Computed values

| compound | case | theory | remark | isotropic ⁶⁷Zn hyperfine coupling [MHz] | principal ⁶⁷Zn hyperfine value (smallest in size) [MHz] | principal ⁶⁷Zn hyperfine value (middle in size) [MHz] | principal ⁶⁷Zn hyperfine value (largest in size) [MHz] |
|---|---|---|---|---|---|---|---|
| low-density a-InGaZnO4 (ρ = 5.24 g/cm³) | Zn atom (neighbours O at 1.95, 1.96 and 1.97 Å; nearest metal Zn at 2.79 Å; 2.14 Å from the defect) at an O vacancy with one H 3.8 Å away (charge 0; as H on metal; the missing O was bonded to 1 In and 2 Zn; the metals nearest to the vacant site are Zn at 1.8 Å, In at 1.9 Å, Zn at 2.1 Å, Zn at 2.5 Å and Zn at 3.2 Å) | r²SCAN | not checked against measurements; a learned potential made the glass; the isotropic part lacks core polarization; this form is never the stable one in HSE06 | 32.8 | 27.1 | 29.9 | 41.5 |